When the (100) surface of TaNbAsP [Imm2] (5.0 Å film) is calculated with SevenNet-0 (machine-learned potential), the surface energy is 1.94 J/m2. We ran HSE06@PBE on a (11-20) slab of ordered Mg0.5Cd0.5Se [R-3m] (7.9-Å-thick slab) and found that its electron affinity is 4.19 eV. When a two-dimensional crystal of SSeW [R3m] (1-layer) is calculated with LDA (remark: doubtful: it includes the strain energy of another functional's geometry), the energy of formation is -0.75 eV/atom. We ran HSEsol on the (010) surface of Ga2AlAs2Sb [Imm2] (4.1 Å film) and found that its calculated band gap is 1.79 eV. We ran PBEsol on a (100) slab of MgN4Sr4Zn [Cmmm] (10.8-Å-thick slab) and found that its ionization energy is 3.12 eV. When a (11-20) slab of wurtzite SeZn [P6_3mc] (8.1-Å-thick slab) is calculated with HSE06+D3(BJ), the ionization energy is 6.49 eV. In experiments on SeZn (F-43m), the ionisation energy is 6.82 eV (vacuum-cleaved surface). When chalcopyrite As2SnZn [I-42d] is calculated with TPSS, the calculated gap between filled and empty levels is 0.000 eV. When a (10-10) slab of AgCo [R-3m] (4.7-Å-thick slab) is calculated with r²SCAN, the net moment is 0.97 μB/atom. When a neutral Zr vacancy in A15 Zr3Au [Pm-3n] (32-atom cell, Zr-rich) is calculated with PET-OMat-S (machine-learned potential), the defect formation energy is 2.12 eV. We ran PBE on Bi2Pt [I4/mmm] and found that its density of states within about 0.2 eV of the Fermi level is 0.466 states/eV per atom, its mean Fermi velocity is 7.158 10⁵ m/s, its shear modulus (Hill average) is 13.71 GPa, its Young's modulus (Hill average) is 37.79 GPa, its elastic constant C11 is 79.77 GPa and its elastic constant C12 is 60.50 GPa. When a two-dimensional crystal of ReS4W [Cm] (1-layer) is calculated with LDA+SOC, the density of states within about 0.2 eV of the Fermi level is 0.456 states/eV per atom. We ran PW91 on HfSnGe3SiN8 [Pm] (remark: doubtful: it includes the strain energy of another functional's geometry) and found that its energy of mixing from Sn2Ge3SiN8 and Hf2Ge3SiN8 in the Pm structure is 1.678 meV/atom. We ran MACE-MPA-0 (machine-learned potential) on LuNbO4 [Cmmm] and found that its volume is 13.1 Å³/atom. We ran MS2 on ordered AlP0.75As0.25 [Amm2] and found that its volume is 21.0 Å³/atom. We ran PBE on neutral oxygen at an interstitial site in B6Co21Zr2 [Fm-3m] (29-atom host supercell) and found that its largest shift of a host atom is 0.190 Å. We ran PBEsol on a (11-20) slab of cadmoselite (CdSe) (10.8-Å-thick slab) and found that its mean distance to the nearest neighbour is 2.598 Å, its distance between the film's outermost nuclei is 8.952 Å and its shortest distance between two atoms is 2.558 Å.